Simulation summary

Q: What does r2SCAN give for interstitial H (charge 0; as H on metal; nearest metals In at 1.9 Å, Ga at 2.3 Å, In at 2.5 Å, Ga at 2.9 Å and In at 3.1 Å) in a-InGaO (In:Ga = 1:1) (remark: not checked against measurements; a learned potential made the glass; the structure isn't a minimum in HSE06; this form is never the stable one in HSE06)?
A: The standard deviation of the full EPR spectrum due to In, Ga and H hyperfine splittings is 44.7 mT, the overall ESR hyperfine broadening from In, Ga and H nuclei (standard deviation σ, single dominant nucleus excluded) is 20.0 mT and the spin participation ratio (as a fraction of a cell of about 180 atoms) is 0.028.

Task: estimate the PBEsol on rescaled r2SCAN geometries result for a free-standing 0.92 nm diameter [2-1-10] nanowire of TaN (space group P-6m2) (18 atoms per repeat, as Ta9N9) (remark: functionals differ widely on its moments; another spin state competes).
Answer: largest atomic moment, m$_{max}$ 0.19 Bohr magnetons, lowest signed atom-resolved magnetic moment (positive along the largest moment) -0.03 Bohr magnetons and net total of the atom-resolved magnetic moments (18-atom cell) 0.28 Bohr magnetons

Task: estimate the HSE06 on r2SCAN geometries result for a Ga atom (bonded to 4 O; 3.55 Å from the defect) at interstitial H (charge -1; as H on metal; nearest metals In at 1.8 Å, In at 2.1 Å, Zn at 2.9 Å, In at 3.4 Å and In at 3.5 Å) in amorphous InGaZnO4 of low density (5.53 g/cm³) (remark: such values missed their lab check; a learned potential made the glass; usually not the lowest form at this charge).
Answer: C_Q (e²qQ/h) of ⁷¹Ga -9.4 MHz

Task: estimate the PBEsol result for wurtzite ZnO with Li on 8.33% of the cation sites and In on 8.33% of the cation sites (stress-free, one quasi-random Zn40Li4In4O48 cell) (remark: not checked against measurements; the gap is narrow, which makes responses unsure).
Answer: electromechanical coupling coefficient k_t² 7.3 %

Q: What does binary-encounter-Bethe (BEB) theory on Hartree-Fock orbitals with an ωB97M-V threshold give for gaseous Y(NH2)2 (name: diamidoyttrium) (remark: not checked against measurements; Hartree-Fock's electronic state may differ from DFT's)?
A: The total electron-impact ionization cross section at the peak is 10.7 Å² and the energy of the electron-impact ionisation cross-section maximum is 64 eV.

Task: estimate the PBE0-D3(BJ) on r2SCAN+rVV10 geometries result for the reaction Si-CH3 + HCl → Si-Cl + CH4 of one molecule with one Si-CH3 bond in hydrogenated amorphous silicon carbonitride (SiCN:H) with 39% H (modelled as Si36N22C28H54) (at one 1.87 Å bond picked for a low transition state, with the attacked Si bonded to 1 N and 3 C, and the leaving C to 3 H and 1 Si at angles of 111°, 111° and 112° to the bond) (remark: the same calculation in r2SCAN+rVV10 missed its lab check on reaction energies; the glass is a bond-switching model).
Answer: overall reaction energy from the separated molecule and glass to the reacted glass and gaseous by-product (negative if exothermic) -1.28 eV

Task: estimate the optB88-vdW on rev-vdW-DF2 geometries result for an ordered monolayer of the thiol C6H6S (R-SH → RS* + H*, R = phenyl, H* on a surface anion) on bare (101) surface of anatase TiO$_2$ (3.45 molecules per nm², 2 per cell) (remark: this kind of calculation missed its lab check; such changes were mostly too negative).
Answer: vacuum level shift ΔE$_{vac}$ on coating, excluding band bending -0.51 eV

Task: estimate the r2SCAN result for the O-site N dopant in amorphous InGaZnO (In/Ga/Zn = 2/1/2) (at an O site originally bonded to Ga at 1.82 Å, Ga at 1.85 Å, Zn at 1.98 Å) (remark: a learned potential made the glass; not checked against measurements, and a related check on crystals missed; the RPA puts such levels lower in energy; one site in one model).
Answer: (+/-) level's depth below the conduction band minimum 0.49 eV

Task: estimate the PBE0-D3(BJ) result for the gas-phase reaction SnH3(NiPr2) → SnH2 + HNiPr2 (remark: not checked against measurements).
Answer: enthalpy of activation at 298 K (one step) 170.2 kJ/mol and single-step entropy of activation, ΔS‡, at 298 K and 1 bar 0 J/(mol K)

Task: estimate the harmonic transition-state theory on rev-vdW-DF2 result for the surface reaction CH$_3$C(C)CH(a) → CH$_3$CC(a) + CH(a) over Al-terminated TiAl(110) (γ phase) (remark: this method missed its lab check on barriers).
Answer: log10 k$_f$(200 °C) in s⁻¹ 8.1, log10 k$_f$(300 °C) in s⁻¹ 8.9, log10 k$_f$(400 °C) in s⁻¹ 9.4 and log10(k$_{rev}$/s⁻¹) at 300 °C, per site at unit coverages 4.6

Q: What does harmonic transition-state theory on r2SCAN+rVV10//rev-vdW-DF2 give for the bond scission of adsorbed Ir(CH$_2$CHCH$_2$)$_3$ that gives Ir(CH$_2$CHCH$_2$)$_2$(CH$_2$CHCH)* and H* on iridium (111) (remark: the same calculation in rev-vdW-DF2 missed its lab check on barriers; the barrier may be too low, as DFT didn't follow the whole path; no saddle, as the path falls straight to the products)?
A: The log10 k$_f$(200 °C) in s⁻¹ is 10.2, the log10 k$_f$(300 °C) in s⁻¹ is 10.5, the log10 k$_f$(400 °C) in s⁻¹ is 10.7, the log10(k$_{rev}$/s⁻¹) at 300 °C, per site at unit coverages is -15.9 and the reactive sticking coefficient at 300 °C (log10) is 0.0.

Task: estimate the RPBE at r2SCAN's lattice result for the (C$_\text{Si}$–As$_\text{Si}$) defect complex in diamond cubic Si (charge -1, C3v symmetry, local vibrational mode: the only one, 2-fold degenerate).
Answer: ω$_{harm}$ (64-site cell, 1 k-point) 786 cm^-1

Task: estimate the BEEF-vdW on rev-vdW-DF2 geometries result for an ordered monolayer of the thiol C12H26S (R-SH → RS* + H*, R = dodecyl, H* on a surface anion) on clean (001) surface of monoclinic HfO$_2$ (3.79 molecules per nm², 1 per cell) (remark: this kind of calculation missed its lab check; such changes were mostly too negative).
Answer: vacuum level shift ΔE$_{vac}$ on coating, excluding band bending -1.15 eV

Task: estimate the transition-state theory on rev-vdW-DF2//r2SCAN+rVV10 result for bis(ethylcyclopentadienyl)ruthenium adsorbed on a full inhibitor layer of tris(dimethylamino)(methyl)silane (bound by SiMe(NMe2)3 + H* → SiC5H15N2* + C2H7N; 0.7 per nm²) on SiOCH model surface of methylated a-SiO$_2$ (2.8 Si-CH$_3$/nm², 1.4 OH/nm²) (1.45 nm² cell, gas at 10 Pa) (remark: not checked against measurements; one patch of a glass that a learned potential made; the slab may have a lower form; with estimated vibrations).
Answer: log10 of the equilibrium fractional coverage by the intact molecule at 250 °C, ignoring reactions -9.1

Task: estimate the transition-state theory on rev-vdW-DF2//r2SCAN+rVV10 result for the reaction Mo(CO)6 → Mo(CO)5* + CO at a full inhibitor layer of ethanethiol (bound by EtSH + OH* → C2H5S* + H2O; 4.5 per nm²), less one molecule per cell, on a-Al$_2$O$_3$ slab with 7.2 surface OH per nm² (1.11 nm² cell, gas at 10 Pa) (remark: not checked against measurements; one patch of a glass that a learned potential made; the slab has a lower form; with estimated vibrations).
Answer: log10 of the forward rate constant from the adsorbed state (s⁻¹) at 250 °C 0.0

Task: estimate the ωB97M-V//ωB97X-D3(BJ) result for the gas-phase dissociation PhNO2⁺ → Ph + NO2⁺ (parent molecule: nitrobenzene) (remark: not checked against measurements).
Answer: 0 K dissociation energy 3.05 eV

Q: What does HSE06 on r2SCAN geometries give for heavily doped Si (Fd-3m) with Bi substituting for 1.56% of the host atoms (7.7×10²⁰ cm⁻³) (periodic array of neutral dopants, at the undoped r2SCAN lattice, no spin-orbit coupling) (remark: not checked against measurements)?
A: The penetration of the Fermi level into the conduction band is 0.226 eV.

Task: estimate the PBE0-D3(BJ) on r2SCAN+rVV10 geometries result for the reaction Si-O + HF → Si-F + H-O of one molecule with one Si-O bond in 7 at.% F-doped silica glass (SiOF) modeled as Si$_{36}$F$_8$O$_{68}$ (at one 1.63 Å bond picked for a low product, with the attacked Si bonded to 4 O, and the leaving O to 2 Si at an angle of 123° to the bond) (remark: the glass is a bond-switching model).
Answer: calculated E$_{LUMO}$ − E$_{HOMO}$ at Γ for the starting cell without the molecule 8.41 eV, calculated HOMO–LUMO gap of the reactant-complex cell at Γ 8.37 eV, calculated HOMO–LUMO gap of the transition-state cell at Γ 8.38 eV and calculated E$_g$(Γ) of the product cell 8.36 eV

Q: What does CCSD(T)//ωB97X-D3(BJ) give for the gas-phase ion-pair formation e⁻ + GeCl(NH2)2 → GeCl(NH2)⁺ + NH2⁻ + e⁻ (remark: not checked against measurements)?
A: The thermodynamic energy threshold E$_{thr}$ at 0 K is 10.25 eV.

Task: estimate the r2SCAN ΔSCF on r2SCAN+rVV10 geometries result for an N atom (in C6H18N3Sn; bonded to 2 C and Sn) of reacted Sn(NMe2)4 (split into C6H18N3Sn (on Ru) and C2H6N (on Ru)) on clean (0001) surface of ruthenium (coverage 0.99 per nm²) (remark: not checked against measurements; other products may be lower).
Answer: nitrogen 1s binding-energy shift due to initial-state effects, relative to N bonded to 2 C and Sn in an isolated TDMASn molecule, aligned to vacuum by adding the adsorbate-free slab's work function 1.46 eV

Task: estimate the HSE06 result for B on C's site next to interstitial C in 4H-SiC (space group P63mc) (4H polytype, charge 0, spin 1/2, on the quasi-cubic site of C, about Cs symmetry) (remark: this charge is never the stable one).
Answer: total spin-up minus spin-down population of the B atoms 0.07 electrons, total spin-up minus spin-down population of the C atoms 0.65 electrons and total spin-up minus spin-down population of the Si atoms 0.28 electrons

Task: estimate the r2SCAN ΔSCF result for the (H$_\text{i}$–Va$_\text{Hf}$) defect complex in HfO$_4$Zr (space group Pc) (polar orthorhombic phase, Hf and Zr in alternate (001) planes, charge -1, atom: Hf with 6 O at 2.00 to 2.24 Å, 3.8 Å from the defect) (remark: such values missed their lab check, which had only other elements; the frozen core may make Hf's shifts 10 to 20% too large).
Answer: ΔE$_B$(Hf 4f) relative to the perfect crystal -0.02 eV, initial-state contribution to the Hf 4f core-level shift relative to the perfect crystal -0.03 eV and final-state contribution to the Hf 4f core-level shift relative to the perfect crystal 0.01 eV

Q: What does r2SCAN-D4/SMD//B3LYP-D4 give for silicon–hydrogen bond cleavage by the OH⁻ ion in water for silicon modeled as a Si(SiH$_3$)(OH)$_2$-H cluster (3 further explicit waters, etchant at 1 mol/L, associative path) (remark: this method missed its lab check; the change with temperature is unreliable)?
A: The decadic logarithm of the Eyring–Polanyi rate per bond in s⁻¹ at 80 °C with etchant at 1 mol dm⁻³ is 6.2.

Task: estimate the r2SCAN result for polar orthorhombic (Pca21) ZrO2 with Y on 6.25% of the cation sites and compensating vacancies on 1.56% of the O sites (clamped to the polar phase's (111) plane at -3% biaxial strain, in its own lowest orientation, one quasi-random Zr30Y2O63 cell) (remark: not checked against measurements).
Answer: energy relative to the polar orthorhombic Pca2_1 film -1.3 meV per formula unit